Calculated properties

When LaSiSr2 (P21/c) is calculated with r2SCAN meta-GGA, the formation energy is -0.4 eV per atom. We ran r2SCAN+rVV10 on BiFeNi2 (Fm-3m) and found that its volume is 14 Å³ per atom.